First-principles data

Formula & Symmetry & System & Method & Remark & Product of resistivity and electron mean free path along the c direction [10⁻¹⁶ Ω m²] \\
\hline
Ag$_2$ZnPt & P$\bar{6}$m2 & using the PtAuAg$_2$ cell parameters & PBEsol & - & 16.22 \\
GaPtLaMg$_2$ & I4mm & - & r²SCAN & - & 16.88 \\
IrLaScSr$_2$ & P4/mmm & - & r²SCAN & - & 32.10 \\
AuLaSi & I$\bar{4}$m2 & - & r²SCAN & doubtful & 50.30 \\
IrCaP & P$\bar{6}$m2 & - & PBEsol & doubtful & 32.83 \\
InNiBa & P$\bar{6}$m2 & - & PBEsol & - & 18.11 \\
AlGa & P-6m2 & - & r²SCAN & - & 4.181 \\
Co$_2$LaB$_2$ & I4/mmm & at p = 12 GPa & SG4 & - & 8.307 \\